Calculated properties

Formula, Space group, Case, Theory, Remark, Result
a-InGaZnO (In:Ga:Zn = 1:3:2), -, "O atom (bonded to 2 Ga and 1 Zn; 3.81 Å from the defect) (the higher in shift of 2 such) at an O vacancy holding one H (charge -1; as H on metal; the missing O was bonded to 3 Ga; nearest metals Ga at 1.4 Å, In at 2.1 Å, Zn at 2.4 Å, Ga at 3.3 Å and Ga at 3.4 Å)", r²SCAN, "not checked against measurements; a learned potential made the glass; metals trap two of the electrons, and in HSE06 such forms are almost never as stable as charge +1; without the cell's charged background, about 0.2 eV higher per unit of positive charge; with the core hole its sign may differ", initial-state O 1s binding-energy shift (relative to its element's mean in the defect-free film) 0.18 eV; initial-state O 1s binding-energy shift (relative to the same atom without the defect) 0.01 eV
regular Hf-O bond near the interface of monoclinic HfO2(001) on amorphous SiO2, -, "0.3 Å into the monoclinic HfO2 from interface 1, total charge 0, reaction: Hf-O + NH3 → Hf-NH2 + H-O", r²SCAN + transition-state theory with a kT/h prefactor, one path at one site in one model; not checked against measurements, log10 of the zero-point-corrected forward rate per second (at 125 °C) -14.2; log10 of the zero-point-corrected forward rate per second (at 400 °C) -2.9; log10 of the zero-point-corrected reverse rate per second (at 125 °C) 4.0; log10 of the zero-point-corrected reverse rate per second (at 400 °C) 7.9
cubic Al, "Fm-3m, no. 225", "[011] step on the (100) surface, 7-fold coordinated Al atom (neighbors within 3.41 Å) on the stepped (3 -1 1) surface with 4.3 Å wide terraces and unreconstructed single-layer steps", GGA-PBEsol, -, outward displacement from the bulk site (normal to the vicinal surface) -0.09 Å; mean change in its bond lengths from the bulk -1.3 %
AlH(CH3)2Cl(ads) → Al(CH3)2Cl(ads) + H(ads) on Al-terminated θ-phase CuAl2(001), -, -, harmonic transition-state theory on RPBE//rev-vdW-DF2, -, "log10 of the backward rate constant in s⁻¹ (300 °C, per site at unit coverages) 10.5"
"AlN(0001), with NH2 on three in four of the top Al atoms and NH3 on the rest, after adsorbing 4.0 HF per nm²", -, "removal of one surface atom as AlF3(g), 1.00 nm² cell", RPBE//r²SCAN+rVV10, not checked against measurements; an upper bound; the polar slab has an unscreened field, "removal energy (at the easiest site found, with any ligands taken from the surface) 6.44 eV"
AlSb, F-43m, Mo on Al's site, r²SCAN+rVV10, the spin is unsure, "unpaired electrons (charge +1) 2; unpaired electrons (charge 0) 3; unpaired electrons (charge -2) 1; local moment on the Mo atom (charge +1, in its PAW sphere) 1.93 μB; local moment on the Mo atom (charge 0, in its PAW sphere) 2.45 μB; local moment on the Mo atom (charge -2, in its PAW sphere) 0.84 μB"
RuO4 adsorbed on a free monolayer of WSe2, -, "coverage 0.66 per nm², intact", r²SCAN+rVV10, "the gap nearly closes, so it's sensitive to the cell and method", net Bader charge on the adsorbate -0.19 e; vacuum level shift on adsorption 0.26 eV
atomic P adsorbed on Ru/Si-terminated CsCl-type RuSi(110), -, -, r²SCAN+rVV10//rev-vdW-DF2, the same calculation in rev-vdW-DF2 missed its lab check, formation energy (against PH3(g) and H2(g)) -0.80 eV
the reaction CHCCHCHC* → CCHCHC* + CH* on Mo/Si-terminated tetragonal MoSi2(110), -, -, harmonic transition-state theory on optB88-vdW//rev-vdW-DF2, the same calculation in rev-vdW-DF2 missed its lab check on barriers, "log10 of the forward rate constant in s⁻¹ (200 °C) -0.3; log10 of the forward rate constant in s⁻¹ (300 °C) 2.1; log10 of the forward rate constant in s⁻¹ (400 °C) 3.8; log10 of the backward rate constant in s⁻¹ (300 °C, per site at unit coverages) -3.7"
self-trapped holes (a peroxide at charge +2) in amorphous InGaZnO4 (cooled at 3 K/ps), -, "on atoms within a few Å of an O site at the top of the valence band, originally bonded to Ga at 1.82 Å, Zn at 1.98 Å, Zn at 2.02 Å, Zn at 2.11 Å", HISS, "a learned potential made the glass; not checked against measurements, and a related check on crystals missed; a single hole may be bound too weakly; one site in one model", transition level below conduction band (+2/+1) 1.70 eV; transition level below conduction band (+1/0) 2.60 eV; transition level above valence band (+2/+1) 1.80 eV; transition level above valence band (+1/0) 0.89 eV
interstitial H at the Σ9 (221)[1-10] STGB in NiAl (CsCl type), -, "preferred interstitial site, areal solute density 1/0.74 nm⁻²", r²SCAN, not checked against measurements, segregation energy from an interstitial site in bulk NiAl (negative if bound) -0.57 eV
SiO2/Si(110) interface with a nearby oxygen vacancy, -, "at a depth of 3.4 Å in amorphous SiO2 from interface 2, 2-fold coordinated by Si", HSE, one site in one model, "net spin moment (charge state +2) 0.00 μB; shortest distance across the vacancy, Si-Si (charge state +2) 5.35 Å"